Calculated properties

| Compound | Symmetry | System | Theory | Result |
|---|---|---|---|---|
| chalcopyrite In$_{0.5}$Ga$_{0.5}$P | - | at T = 300 K | r2SCAN | lattice thermal conductivity (a) 43 W/(m K); lattice thermal conductivity (b) 43 W/(m K); lattice thermal conductivity (c) 38 W/(m K) |
| barium hafnium oxide Ba$_{4}$HfO$_{6}$ | No. 167 | conduction electrons | HSE06 + spin-orbit coupling | Seebeck coefficient at 300 K (doping 1e+18 per cm³) -648 μV/K; Seebeck coefficient at 300 K (doping 1e+19 per cm³) -450 μV/K; Seebeck coefficient at 300 K (doping 1e+20 per cm³) -256 μV/K; Seebeck coefficient at 300 K (doping 1e+21 per cm³) -90 μV/K |